DFT results

Crystal  Symmetry  System  Method  Density of states within about 0.4 eV of the Fermi level [states/eV per atom]
AlPt5  P4/mmm, tetragonal  point defect V_Pt⁰ (site 2 of 3), calculated in a cell of 54 atoms  r2SCAN  0.922
Sn3AuPt4Ca2  C222, orthorhombic  point defect Cd_Sn (5-fold site), 1 out of 9  r²SCAN+SOC  0.399
ScPd5S  P4/mmm  neutral Sc interstitial, 28-atom cell  rev-vdW-DF2  0.401
L12 TiPt3  Pm-3m  -  HSE12s  0.372
Al3MoTi4  Cm, monoclinic  point defect Ti_Al⁰ (next to 3 Al, 2 Mo and 7 Ti), calculated in a cell of 32 atoms  vdW-DF2  0.943
rock-salt InP  Fm-3m  Ti substituting for In, 1 in 16  r2SCAN  0.398
Zn7AuY2  P-4m2, tetragonal  point defect Zn_Y⁰, calculated in a cell of 30 atoms  r2SCAN  0.460
CuAgSrGe2  I-4m2, tetragonal  point defect Ag_i⁰, calculated in a cell of 25 atoms  optB88-vdW  0.308
Cu3Ge  Pm-3m, cubic  -  WC  0.334
RuFeLaGe2  I-4m2, tetragonal  -  HSE06  0.394
Nb3Si2  P4/mbm  Ca substituting for Nb (6-fold site), 1 in 18  rMS-RPBEl  0.502
Mo3B2  P4/mbm, tetragonal  point defect Nb_Mo (12-fold site), 1 out of 18  HSE06  0.404